First-principles data

[r2SCAN+rVV10] SbSiTe₃ (space group No. 148), (0001) facet, outermost layer 3 Te, subsurface Si: γ_surf = 0.14 J/m2
[r²SCAN] AgBiF4 (space group P4/mmm), (100) surface, ending in half a plane of BiF2 over AgF2: γ_surf = 0.43 J/m2
[r²SCAN] BaCuF₄ (space group No. 36), (110) facet, outermost layer F, subsurface Ba: γ_surf = 0.55 J/m2
[r²SCAN] La₄N₂Se₂S (space group No. 12), (201̄) facet, outermost layer a half layer of S, subsurface La: γ_surf = 0.60 J/m2
[r²SCAN] LiCaMgSiN₃ (space group No. 12), (111̄) facet, outermost layer CaN, subsurface LiMg: γ_surf = 1.33 J/m2
[r²SCAN] MnP-type NiSi, (100) facet, outermost layer Si, subsurface 2 Ni: γ_surf = 2.35 J/m2
[r²SCAN] AgPtTeO₆ (space group No. 15), (110) facet, outermost layer PtO (out of PtTeO₂), subsurface a half layer of O, a half layer of O, TeO (out of PtTeO₂) and O: γ_surf = 1.36 J/m2
[r²SCAN] Mg₂ZnSeS₂ (space group No. 36), (110) facet, outermost layer MgZnSeS, subsurface Mg₂S₂: γ_surf = 0.50 J/m2